First-principles data

Crystal & Space group & Case & Method & Result \\
\hline
beta-gallium oxide & C2/m & Li$_{\mathrm{Ga}}$-H$_{\mathrm{i}}$ pair, charge 0, spin 1/2, on the Ga site with 4 O at a mean 1.84 Å, about C1 symmetry, nucleus: Ga with 4 O at 1.82 to 1.86 Å, 3.3 Å from the atom with the most spin & DFT-HSE06 & quadrupole coupling eQVzz/h of ⁶⁹Ga 17.1 MHz; field-gradient asymmetry η 0.68; net spin on the atom (in its Voronoi cell) -0.002 electrons; net s spin on the atom (in its PAW sphere) -0.001 electrons; net p spin on the atom (in its PAW sphere) -0.002 electrons; net d spin on the atom (in its PAW sphere) 0.001 electrons \\
wurtzite GaN & P63mc & Fe on Ga's site next to interstitial Be, charge +1, spin 2, about Cs symmetry, nucleus: Ga with 4 N at 1.92 to 1.96 Å, 3.15 Å from the atom with the most spin, mean of 2 alike & DD-PBE0 on HSE06 geometries & quadrupole coupling eQVzz/h of ⁶⁹Ga 7.03 MHz; net spin on the atom (in its Voronoi cell) 0.009 electrons \\